Calculated properties

At the r2SCAN meta-GGA level, a Ru interstitial defect (Ru_i) in trigonal YOF shows a shortest Ru–O bond length, q = -2 of 2.16 Å.
At the DD-RSH-CAM level, a Ru interstitial defect (Ru_i) in rhombohedral LiNbO3 [R3c] shows a shortest Ru–O bond length, q = +6 of 1.86 Å, a shortest Ru–O bond length, q = +5 of 1.90 Å and a shortest Ru–O bond length, q = 0 of 2.04 Å.
At the DD-RSH-CAM level, a Ru interstitial defect (Ru_i) in HfO2 [Pca21] (remark: this charge state isn't settled) shows a shortest Ru–O bond length, q = +6 of 1.87 Å.
According to DD-RSH-CAM, a Ru atom occupying a Te lattice site (Ru_Te) in α-TeO2 [P41212] (remark: this charge state isn't settled) has a shortest Ru–O bond length, q = -1 of 1.92 Å, a Ru off-site displacement, q = -1 of 0.49 Å, a shortest Ru–O bond length, q = -3 of 1.96 Å, a Ru off-site displacement, q = -3 of 0.20 Å, a shortest Ru–O bond length, q = -4 of 2.01 Å and a Ru off-site displacement, q = -4 of 0.19 Å.